Within DFT (LDA), HfZrS4 (P-3m1, #164) (under biaxial strain of -1.6% in the (0001) plane) is found to have an energy relative to the unstrained cell of 6.178 meV/atom and a mean in-plane stress, positive in tension of -2.935 GPa.
C14 NbFe2 (under biaxial strain of +2% in the (0001) plane) was studied in DFT-PBE (remark: doubtful), where its energy relative to the unstrained cell equals 10.11 meV/atom.
Within DFT-r2SCAN, ScAlN2 (P3m1, #156) (+3% equibiaxial strain in (0001), other strain components zero) is found to have an energy relative to the unstrained cell of 25.49 meV/atom and a mean in-plane stress, positive in tension of 10.63 GPa.
Within PBE+D3(BJ), gamma-indium(II) selenide (ε_[0001] = -1%, uniaxial) is found to have an energy relative to the unstrained cell of 0.288 meV/atom and a uniaxial stress, positive in tension of -0.316 GPa.
W5Ge3Si7 (Fmm2) (+0.75% biaxial strain in the (001) plane) was studied in MACE-MPA-0 (machine-learned potential), where its energy relative to the unstrained cell equals 2.758 meV/atom and its mean in-plane stress, positive in tension equals 4.139 GPa.
Within PET-OMAD-S (machine-learned potential), Ba2ZrTiO6 (P4/mmm, #123) (ε_[001] = +1.6%, uniaxial) is found to have an energy relative to the unstrained cell of 2.637 meV/atom and a uniaxial stress, positive in tension of 3.825 GPa.
TiGeSiO6 (P2, #3) (under biaxial strain of -3% in the (001) plane) was studied in rigid-ion Morse (force field), where its energy relative to the unstrained cell equals 13.92 meV/atom and its mean in-plane stress, positive in tension equals -4.472 GPa.
Within r2SCAN+D3(BJ), γ-trisilicon tetranitride (Fd-3m, #227) (under biaxial strain of +1.5% in the (001) plane) is found to have an energy relative to the unstrained cell of 6.909 meV/atom and a mean in-plane stress, positive in tension of 8.955 GPa.
Within PET-MAD-S 1.6 (machine-learned potential), MnP-type nickel monosilicide (Pnma, #62) ([010], [100] shear strain component = +6.75%) is found to have an energy relative to the unstrained cell of 21.51 meV/atom and a shear stress of 8.573 GPa.
Within PET-MAD-S 1.6 (machine-learned potential), an isolated sheet of HfSn2Se6 (biaxial strain ε∥ = +1.5%) is found to have an energy relative to the unstrained cell of 4.520 meV/atom and a mean in-plane stress, positive in tension of 1.113 N/m.
Within vdW-DF-cx, TiSiO4 (Pmma) (+2.25% biaxial strain in the (001) plane, other dimensions held) is found to have an energy relative to the unstrained cell of 14.75 meV/atom and a mean in-plane stress, positive in tension of 4.847 GPa.
HfTi2Nb3N6 (C2/m) (+2% uniaxial strain along [001]) was studied in SevenNet-0 (machine-learned potential), where its energy relative to the unstrained cell equals 2.577 meV/atom and its uniaxial stress, positive in tension equals 3.928 GPa.